Simulation summary

r2SCAN+DMFT at 600 K with U = 7.1 eV, J = 1 eV and a fixed double counting predicts that Ti3Mn2H2 (titanium manganese hydride) [I4/mmm] (u: 7.1, j: 1.0, double counting: fixed, bands: r2scan, kelvin: 600) has a DMFT magnetic-ion character of the band-edge states (lesser of the two edge values, 0 if there is no gap or a broad band defines it) of 0.00 %.

r2SCAN+DMFT at 600 K predicts that AlMo2(BO3)3 [P321] has a DMFT magnetic-ion character of the band-edge states (lesser of the two edge values, 0 if there is no gap or a broad band defines it) of 82 %.

PBEsol+DMFT at 600 K with a fixed double counting gives CoSi2P3 [Imm2] (double counting: fixed, bands: pbesol, kelvin: 600) a DMFT magnetic-ion character of the band-edge states (lesser of the two edge values, 0 if there is no gap or a broad band defines it) of 0.00 %.

r2SCAN+DMFT at 600 K with a fixed double counting predicts that Mn5GeB2 [I4/mcm] (double counting: fixed, bands: r2scan, kelvin: 600) has a DMFT magnetic-ion character of the band-edge states (lesser of the two edge values, 0 if there is no gap or a broad band defines it) of 0.00 %.

r2SCAN+DMFT at 600 K with a fixed double counting predicts that Co5SiB2 [I4/mcm] (double counting: fixed, bands: r2scan, kelvin: 600) has a DMFT magnetic-ion character of the band-edge states (lesser of the two edge values, 0 if there is no gap or a broad band defines it) of 0.00 %.

r2SCAN+DMFT at 600 K with a fixed double counting gives VMn4H5 (vanadium manganese hydride) [I4/m] (double counting: fixed, bands: r2scan, kelvin: 600) a DMFT magnetic-ion character of the band-edge states (lesser of the two edge values, 0 if there is no gap or a broad band defines it) of 0.00 %.

r2SCAN+DMFT at 600 K with a fixed double counting predicts that the Ti-Mo compound Ti3Mo [Fm-3m] (double counting: fixed, bands: r2scan, kelvin: 600) has a DMFT magnetic-ion character of the band-edge states (lesser of the two edge values, 0 if there is no gap or a broad band defines it) of 0.00 %.

r2SCAN+DMFT at 600 K with a fixed double counting gives HfTi2Nb5Se12 (hafnium titanium niobium selenide) [P321] (double counting: fixed, bands: r2scan, kelvin: 600) a DMFT magnetic-ion character of the band-edge states (lesser of the two edge values, 0 if there is no gap or a broad band defines it) of 0.00 %.

r2SCAN+DMFT at 600 K with a fixed double counting predicts that Ca2La3Fe2Nb2P2N7 [I4/mmm] (double counting: fixed, bands: r2scan, kelvin: 600) has a DMFT magnetic-ion character of the band-edge states (lesser of the two edge values, 0 if there is no gap or a broad band defines it) of 0.00 %.

PBEsol+DMFT at 300 K with a fixed double counting gives ZrTiCr2Ge2 (zirconium titanium chromium germanide) [P2_1/m] (double counting: fixed, bands: pbesol, kelvin: 300) a DMFT magnetic-ion character of the band-edge states (lesser of the two edge values, 0 if there is no gap or a broad band defines it) of 0.00 %.

r2SCAN+DMFT at 600 K predicts that RuO2 (ruthenium oxide) [I4/m] (double counting: following, bands: r2scan, kelvin: 600) has a DMFT magnetic-ion character of the band-edge states (lesser of the two edge values, 0 if there is no gap or a broad band defines it) of 0.00 %.

PBEsol+DMFT at 600 K with a fixed double counting gives MnRu3Si4 [R3] (double counting: fixed, bands: pbesol, kelvin: 600) a DMFT magnetic-ion character of the band-edge states (lesser of the two edge values, 0 if there is no gap or a broad band defines it) of 0.00 %.

PBEsol+DMFT at 600 K predicts that VWO4 [Pbcn] has a DMFT magnetic-ion character of the band-edge states (lesser of the two edge values, 0 if there is no gap or a broad band defines it) of 16 % and a quasi-particle weight from dynamical mean-field theory of 0.00.

r2SCAN+DMFT at 600 K with a fixed double counting gives Ti3VN4 (titanium vanadium nitride) [Pm-3m] (double counting: fixed, bands: r2scan, kelvin: 600) a DMFT magnetic-ion character of the band-edge states (lesser of the two edge values, 0 if there is no gap or a broad band defines it) of 0.00 %.

PBEsol+DMFT at 600 K with a fixed double counting gives Sc3Co3GaGe2 [P-62m] (double counting: fixed, kelvin: 600) a DMFT magnetic-ion character of the band-edge states (lesser of the two edge values, 0 if there is no gap or a broad band defines it) of 0.00 %.

PBEsol+DMFT at 600 K gives CrTa11N12 (chromium tantalum nitride) [P-62m] a DMFT magnetic-ion character of the band-edge states (lesser of the two edge values, 0 if there is no gap or a broad band defines it) of 0.00 %.

r2SCAN+DMFT at 600 K with a fixed double counting predicts that Cr5Mn4FeH10 (chromium manganese iron hydride) [P4/m] (double counting: fixed, bands: r2scan, kelvin: 600) has a DMFT magnetic-ion character of the band-edge states (lesser of the two edge values, 0 if there is no gap or a broad band defines it) of 0.00 %.

PBEsol+DMFT at 600 K with a fixed double counting gives Zr3RuO [Cmcm] a DMFT magnetic-ion character of the band-edge states (lesser of the two edge values, 0 if there is no gap or a broad band defines it) of 0.00 %.

r2SCAN+DMFT at 600 K with J = 0 eV and a fixed double counting predicts that the Ni-Pd-Cu compound NiPd2Cu [Fm-3m] (j: 0.0, double counting: fixed, bands: r2scan, kelvin: 600) has a DMFT magnetic-ion character of the band-edge states (lesser of the two edge values, 0 if there is no gap or a broad band defines it) of 0.00 %.

PBEsol+DMFT at 600 K with a fixed double counting predicts that Cr2GaC (chromium gallium carbide) [P6_3/mmc] (double counting: fixed, bands: pbesol, kelvin: 600) has a DMFT magnetic-ion character of the band-edge states (lesser of the two edge values, 0 if there is no gap or a broad band defines it) of 0.00 %.

r2SCAN+DMFT at 600 K with a fixed double counting predicts that the Hf-V-Mn-Al compound Hf3V7MnAl [P3m1] (double counting: fixed, bands: r2scan, kelvin: 600) has a DMFT magnetic-ion character of the band-edge states (lesser of the two edge values, 0 if there is no gap or a broad band defines it) of 0.00 %.

r2SCAN+DMFT at 600 K with a fixed double counting predicts that MoFeGe (molybdenum iron germanide) [Pnma] (double counting: fixed, bands: r2scan, kelvin: 600) has a DMFT magnetic-ion character of the band-edge states (lesser of the two edge values, 0 if there is no gap or a broad band defines it) of 0.00 %.

PBEsol+DMFT at 600 K with a fixed double counting predicts that V2Pd3 [Immm] has a DMFT magnetic-ion character of the band-edge states (lesser of the two edge values, 0 if there is no gap or a broad band defines it) of 0.00 %.

r2SCAN+DMFT at 600 K with a fixed double counting predicts that the Co-Cu compound Co3Cu5 [P4/mmm] (double counting: fixed, bands: r2scan, kelvin: 600) has a DMFT magnetic-ion character of the band-edge states (lesser of the two edge values, 0 if there is no gap or a broad band defines it) of 0.00 %.